Simulation summary

A surface P atom (bonded to 3 In, and to O of the adsorbate; 0.1 Å below the adsorbate-free surface's top heavy atom) beside adsorbed atomic O on bare InP (110) substrate (adsorbed at an areal density of 0.68/nm²) was studied in r2SCAN+rVV10, where its shortest P–In bond length equals 2.56 Å, its maximum bond distance r_max(P–In) equals 2.61 Å and its bond length between surface P and adsorbate O equals 1.51 Å.